Calculated properties

[r2SCAN] NbFe10Co16Ni8Ga13 (Pmm2), (001) surface (remark: on the NbNi4Ga3 side of (001), with the saddle 0.32 eV below the gas): kinetic barrier to dissociative adsorption of NH3 gas with the r2SCAN meta-GGA = 0.00 eV
[r2SCAN] monoclinic ThCN (C2/m), (20-1) surface (remark: on (20−1), with the saddle 0.06 eV below the gas): kinetic barrier to dissociative adsorption of NH3 gas with the r2SCAN meta-GGA = 0.00 eV
[r2SCAN] ErScBi2 (P-3m1), (10-10) surface (remark: on (10−10), with the saddle 0.22 eV below the gas): kinetic barrier to dissociative adsorption of NH3 gas with the r2SCAN meta-GGA = 0.00 eV
[r2SCAN] cubic Th3Ni3Sb4 (I-43d), (110) surface (remark: on (110), with the saddle 0.37 eV below the gas): kinetic barrier to dissociative adsorption of NH3 gas with the r2SCAN meta-GGA = 0.00 eV
[r2SCAN] orthorhombic La2SeS2 (Pnma), (100) surface (remark: on (100), N next to La, H to Se): kinetic barrier to dissociative adsorption of NH3 gas with the r2SCAN meta-GGA = 0.28 eV, r2SCAN activation energy for dissociation of adsorbed NH3 = 1.26 eV, ETS(NH3 dissociation, r²SCAN) = 0.28 eV, EFS(NH3 dissociation, adjacent fragments, r²SCAN) = 0.17 eV
[r2SCAN] orthorhombic Ba3ZnO (Pnma), (100) surface (remark: on (100), with the saddle 0.19 eV below the gas): kinetic barrier to dissociative adsorption of NH3 gas with the r2SCAN meta-GGA = 0.00 eV
[r2SCAN] orthorhombic TaCu6Ga4Al2 (Immm), (010) surface (remark: on the TaGa4 side of (010), N next to Ta, H to Ga and Ta): kinetic barrier to dissociative adsorption of NH3 gas with the r2SCAN meta-GGA = 0.07 eV, r2SCAN activation energy for dissociation of adsorbed NH3 = 1.22 eV, ETS(NH3 dissociation, r²SCAN) = 0.07 eV, EFS(NH3 dissociation, adjacent fragments, r²SCAN) = -0.76 eV
[r2SCAN] ScCu14Al (Amm2), (100) surface (remark: on the ScCu7 side of (100), with the saddle 0.27 eV below the gas): kinetic barrier to dissociative adsorption of NH3 gas with the r2SCAN meta-GGA = 0.00 eV
[r2SCAN] hexagonal Sc4As3Se (P-6m2), (10-10) surface (remark: on the As side of (10−10), with the saddle 0.33 eV below the gas): kinetic barrier to dissociative adsorption of NH3 gas with the r2SCAN meta-GGA = 0.00 eV
[r2SCAN] DyCo2Ga (Pmma), (001) surface (remark: on (001), N next to Dy, H to Dy and Ga): kinetic barrier to dissociative adsorption of NH3 gas with the r2SCAN meta-GGA = 0.08 eV, r2SCAN activation energy for dissociation of adsorbed NH3 = 1.07 eV, ETS(NH3 dissociation, r²SCAN) = 0.08 eV, EFS(NH3 dissociation, adjacent fragments, r²SCAN) = -1.11 eV
[r2SCAN] SrYZr8C3N7 (P2/m), (113) surface (remark: on (113), with the saddle 0.56 eV below the gas): kinetic barrier to dissociative adsorption of NH3 gas with the r2SCAN meta-GGA = 0.00 eV
[r2SCAN] monoclinic Lu5GaTe4 (C2/m), (31-2) surface (remark: on (31−2), with the saddle 0.22 eV below the gas): kinetic barrier to dissociative adsorption of NH3 gas with the r2SCAN meta-GGA = 0.00 eV